BaInSnH (P3m1) | HSE06 hybrid DFT | density 5.774 g/cm^3 | mean nearest-neighbor separation 2.374 Å | lattice parameter along the a axis 4.768 Å | lattice parameter c 5.433 Å | mean bond length between the Sn site and its 3 nearest neighbours 2.846 Å
hexagonal ScCo₃B₂ (P6/mmm, hexagonal), +1% uniaxial strain along [11-20] | DFT (PBEsol) | lowest Γ-point phonon frequency excluding acoustic modes (imaginary reported as negative) 160.8 cm^-1
AcLu3O4Se2 (Cm) | r2SCAN meta-GGA | harmonic mean of the directional hole effective masses 0.789 mₑ | max. Γ phonon freq. (computed cell) 528.6 cm^-1 | alloy formation enthalpy from the P3̄m1 parent compounds Ac₂O₂Se and Lu₂O₂Se 70.35 meV atom⁻¹
orthorhombic Ba₂Au₂Zn (Immm, orthorhombic), on the lattice of Ba2Rh2Zn | r2SCAN meta-GGA | N(E) within ~0.2 eV of E_F 0.499 states/eV per atom | Drude ħω_p (rms average over x, y and z) 3.676 eV | bulk resistivity × MFP, directional mean 21.07 10⁻¹⁶ Ω m²
rhombohedral CaMnF₆ (R3̄, rhombohedral), -4.5% uniaxial strain along [0001] | PBEsol+DMFT | largest paramagnetic-state d-shell local moment at long times 2.940 Bohr magnetons | largest unscreened (instantaneous) d-shell local moment 3.090 Bohr magnetons
V2Co3 (I4/mmm) | MACE-MPA-0 (machine-learned potential) | lowest Γ-point phonon frequency excluding acoustic modes (imaginary reported as negative) 88.86 cm^-1
CdHgSeTe (P3m1) | SCAN+rVV10 | V/N 31 Å³ per atom
hexagonal RbAgSc₂S₄ (P6̄m2, hexagonal) | WC | m_e* 0.88 mₑ
tetragonal AgScPbO₄ (I4̄, tetragonal), on the lattice of AgScGeO4 | HSE06 hybrid DFT | mean nearest-neighbor separation 2.017 Å | mean bond length between the Pb site and its 4 nearest neighbours 2.025 Å
TiNiSi (P4/nmm) | HSE06 hybrid DFT | N(E) within ~0.2 eV of E_F 0.335 states/eV per atom
orthorhombic InAl₃PSb₃ (Pmm2, orthorhombic) | r2SCAN meta-GGA (remark: without LO-TO splitting) | top zone-centre optical mode 373 cm^-1
HfSn2SSe5 (P3m1) | r²SCAN+rVV10 | V/N 25 Å³ per atom
tetragonal HfZnGa₂ (P4/mmm, tetragonal) | HSE06 hybrid DFT | V/N 16 Å³ per atom
triclinic Cu₂TeI₃Br₃ (P1, triclinic) | PET-OMat-S+D3(BJ) (machine-learned potential) | heat of formation -0.5 eV atom⁻¹
tetragonal Ag₂Cu₅ (I4/mmm, tetragonal) | EAM (force field) | bulk modulus K 114 GPa
orthorhombic trilead tetraoxide (Pbam, orthorhombic), +1.5% biaxial strain in the (100) plane, other dimensions held | HSE06 hybrid DFT | calculated VBM–CBM gap 1.9 eV; vs experiment: unstrained Pb3O4 (P42/mbc): band gap = 2.1 eV (diffuse reflectance spectroscopy)